Simulation summary

PBEsol run on Ag3Zn2F8 (silver zinc fluoride) in C2/m, #12, (010) surface, slab thickness = 9.6 Å finished: calculated band-gap energy = 0.00 eV
PBEsol run on La-Rh-Pt-In compound La3RhPt2In3 in P-62m, #189 finished: calculated band-gap energy = 0.00 eV
PBEsol run on Hg2Tl4TeO in P2/m, #10 finished: calculated band-gap energy = 0.00 eV
HSE06 run on Ni-Fe-Co-Pd compound Ni2Fe2Co2Pd in Pm, #6 finished: calculated band-gap energy = 0.00 eV
HSE06 run on Tl5BiSe4 (thallium bismuth selenide) in C2/m, #12, (010) surface, slab thickness = 6.4 Å finished: calculated band-gap energy = 0.17 eV
BEEF-vdW run on MoRh2Cu in I4/mmm, (100) surface, 5.8 Å film finished: calculated band-gap energy = 0.00 eV
HISS+SOC run on Nb-W compound Nb4W3 in R-3m, #166, (0001) surface, slab thickness = 6.5 Å finished: calculated band-gap energy = 0.00 eV
N12-SX run on CdNiF4 in Cmmm, (010) surface, 10.4 Å film finished: calculated band-gap energy = 3.89 eV